First-principles data

hydroxylated monoclinic ZrO2(-111) surface (4.5 bridging OH/nm²), surface Zr atom (bonded to 6 O, and to O of the adsorbate; 1.3 Å below the adsorbate-free surface's top heavy atom) beside intact adsorbed MeSO3H, θ = 0.75 nm⁻² by r2SCAN+rVV10 (remark: at best metastable, as a reacted form is lower; a bond of the surface opens) → shortest Zr–O bond length 2.05 Å, Zr-O bond length (max) 2.35 Å, Zr–O bond length to the adsorbate 2.27 Å